DFT results

## SrPbO2 (P21/m)
r2SCAN+rVV10 results
largest longitudinal-mode acousto-optic figure of merit: 117.79 10⁻¹⁵ s³/kg
largest Brillouin scattering figure of merit n⁷p²/ρv: 881 10⁻⁹ m² s/kg
pressure coefficient of the mean refractive index: 41.21 10⁻³ per GPa
largest stress-optical coefficient: 32.42 per TPa

## cubic V₆RhCu (Pm3̄, #200)
DFT (PBEsol) results
logarithmic average phonon frequency ω_log: 25.4 meV
clean-limit London penetration depth: 79 nm
ξ_0 (clean limit): 138 nm
Fermi-surface variation of the superconducting energy gap Δ: 41 %
twice the first moment of the Eliashberg function α²F(ω): 348 meV²